Simulation summary

1. (101) face of α-cristobalite (SiO2) bearing 4.9 single silanols (≡Si–OH) per square nanometre, reaction In-O-H* + SiMe3(NMe2) → In-O-SiMe3* + HNMe2 (next cycle's ligand exchange; following O-H* + InMe3 → O-InMe2* + CH4 and then O-InMe2* + H2O → O-InMe(OH)* + CH4 and then O-InMe(OH)* + H2O → O-In(OH)2* + CH4; the grafted In is bonded to one O and one OH of the surface), 1.63 nm² supercell: r2SCAN+rVV10 (remark: this method missed its lab check on barriers; a higher saddle may lie on the way; a lower path may exist; the saddle covers only a later part of the step; the starting surface has a lower form) activation energy E_a measured from the adsorbed state 0.63 eV, energy of the transition state with respect to the infinitely separated reactants -0.28 eV, overall barrier for reaction and desorption, taken as the largest uphill energy difference from any earlier to any later state 0.87 eV
2. hexagonal GaN, substitutional Rh impurity at the Ga site, charge -1, spin 3/2, about C3v symmetry, nucleus: Rh with 4 N at 2.13 Å, part of the defect and with the most spin: DFT-HSE06 (remark: transition-metal guests' couplings missed their lab check; the orbital term is left out, and may be large) smallest-magnitude eigenvalue of the ¹⁰³Rh hyperfine tensor A 44.3 MHz, second-largest-magnitude principal value of the ¹⁰³Rh hyperfine tensor 44.3 MHz, rhodium-103 principal hyperfine constant largest in magnitude 44.7 MHz, core-polarization contribution to the ¹⁰³Rh Fermi-contact hyperfine term 12.7 MHz
3. nitrogen-containing SiO2 on the (001) surface of silicon, N atom (bonded to 3 Si at 1.72 to 1.76 Å; 2.7 Å from the defect's centre; 0.3 Å into the amorphous SiO2 from the interface) at a regular Si-Si bond with added NH (charge 0; 0.8 Å into the Si from the interface) in a stack: PBEsol ΔSCF on HSE06 geometries (remark: atoms' shifts narrowly missed their lab check; one small model of the interface) N 1s peak position in binding energy (zero at the Si VBM, one-point experimental calibration) 397.54 eV
4. orthorhombic Ta2Bi2SrO9 (Cmc21, No. 36), substitutional Ba impurity at the Ta site, chemical potentials referenced to the elemental phases: rev-vdW-DF2 with HSE06 band edges (remark: not converged with the cell's size; not checked against measurements) formation energy for E_F in the middle of the band gap 6.95 eV, equilibrium charge state for a mid-gap Fermi level -3 e
5. adsorbate-free α-Al2O3(0001), band of the antisymmetric C-H stretch of CH3 bonded to N (mixed with the antisymmetric C-H stretch of CH3 bonded to Si; the higher in wavenumber of 2 such; 2 modes per cell) at the reacting site after the step SiMe2(NMe2)2 → SiMe2(NMe2)* + NMe2*, cell area 1.4 nm²: DFT-PBEsol (remark: not checked against measurements; other bonds also changed, which the equation doesn't show; the product may have lower forms; rough, from few k-points) sum of the two in-plane components of the infrared intensity per cell 29 km/mol
6. displacement of 2 H2O from [Zn(H2O)6]²⁺(aq) by C7H3NO4²⁻(aq) to form [Zn(C7H3NO4)(H2O)4](aq), ligand, in any protonation state: dipicolinate: PBE0-D3(BJ)/SMD//B3LYP-D4 with no outer waters (remark: the same calculation in ωB97M-V/SMD missed its lab check; the method's mean absolute error on like measurements is 10.0 log units) log10 of the complex formation constant at 25 °C 15.9
7. Co diffusion along the Σ13 (510)[001] symmetric tilt grain boundary in fcc Cu: DFT-r2SCAN (remark: this method missed its lab check) activation energy for diffusion along [001] (including any defect formation energy) 0.67 eV, activation energy for diffusion along [1-50] (including any defect formation energy) 1.77 eV, activation energy in the easiest direction minus the bulk value -1.32 eV, Q_gb,min − Q_bulk + E_seg -1.44 eV
8. Y/1T-TiS2 monolayer with one upper-face S monovacancy (one Y atom, no substrate), where the adatom comes to rest after approaching the upper face: r2SCAN+rVV10 (remark: this method missed its lab check) height above the mid-plane of the sheet 1.73 angstrom
9. c-Si, complex of a substitutional Ge impurity and a substitutional N impurity, total spin moment of 1 μB in the 0 charge state and 0 μB in the -1 charge state: DD-r2SCAN + one-dimensional multiphonon theory with HSE06 coupling (remark: from an extrapolated curve; other routes probably dominate; such values missed their lab check badly, and real capture can be far faster) direct multiphonon-emission cross section for valence-band hole capture at 300 K, q = -1 1.1e-17 cm²
10. clean Ir(111), ordered monolayer of the phosphonic acid C12H24F3O3P (R-PO(OH)2 → RPO3H* + ½ H2, R = 12,12,12-trifluorododecyl): rev-vdW-DF2 (remark: this kind of calculation missed its lab check) grafting density σ with minimum energy per molecule (σ = 3.14, 3.93 or 4.49) 3.93 molecules/nm²
11. hydroxylated wurtzite ZnO(0001), with 5.6 bridging OH per nm², C atom (in C3H9Si; bonded to 3 H and Si; one of 3 alike) of reacted SiHMe3 (split into C3H9Si (on O) and H (on Zn)), coverage 0.92 per nm²: r2SCAN+rVV10 (remark: the slab has an unscreened polarization field; other products may be lower) d_C-H 1.09 angstrom, d_C-Si 1.87 angstrom, height relative to the topmost heavy atom of the surface before adsorption 3.4 angstrom
12. indium zinc oxide (amorphous, 1 In per 2 Zn), Zn atom (bonded to 4 O; 2.76 Å from the defect) at an O vacancy holding one H (charge +1; as H on metal; the missing O was bonded to 1 In and 3 Zn; nearest metals Zn at 1.7 Å, Zn at 2.0 Å, Zn at 2.3 Å, In at 2.8 Å and In at 3.1 Å): DFT-r2SCAN (remark: not checked against measurements; a learned potential made the glass; includes a lasting rearrangement of the glass; without the cell's charged background, about 0.2 eV higher per unit of positive charge; with the core hole its sign may differ) initial-state zinc 1s core-electron binding energy minus its mean value in the film without defects -0.16 eV, Zn 1s binding energy shift without final-state effects, relative to the same atom in the absence of the defect -0.01 eV
13. VSi2 (P6222, No. 180), He_i migration, at the highest-energy transition state for diffusion along [001], He coordinated by 1 V and 1 Si: DFT-r2SCAN (remark: rough, from a coarse k-mesh) Ω_rel 9.3 Å3
14. amorphous oxide with a metal composition of In:Ga:Zn = 2:1:3, O atom (bonded to 1 In and 2 Zn; 2.78 Å from the defect) at interstitial H (charge -1; as H on metal; nearest metals In at 1.8 Å, Zn at 2.4 Å, Zn at 2.5 Å, In at 2.8 Å and Zn at 3.0 Å): LAK on r2SCAN geometries (remark: such values missed their lab check; a learned potential made the glass; usually not the lowest form at this charge) ¹⁷O quadrupole coupling constant (C_Q) 5.13 MHz
15. amorphous ZrF4, reaction Zr* + 4 F* + 2 HNMe2(g) → Zr vacancy + ZrF2(NMe2)2(g) + 2 HF(g) at a top Zr atom (originally bonded to 6 F), 1.39 nm² cell: HSE06-D3(BJ)//r2SCAN+rVV10 (remark: r2SCAN+rVV10 missed its lab check on which materials etch; one site of one small amorphous model) energy of the overall reaction per atom removed 4.92 eV
16. AlNb3 (Pm-3n, No. 223), freestanding [111]-oriented nanowire, 0.45 nm in diameter,, 8 atoms/cell, cell formula Al2Nb6: DFT-r2SCAN (remark: partly reconstructed from the ideal cut; magnetic here, unlike the bulk, perhaps spuriously; functionals differ widely on its moments; another spin state competes; another spin state is nearly tied, and may conduct very differently) largest local magnetic moment on any atom 1.45 μ_B, minimum atomic magnetic moment m_min (negative when opposite to the largest moment) -0.55 μ_B, signed sum of atomic magnetic moments in the 8-atom cell 1.53 μ_B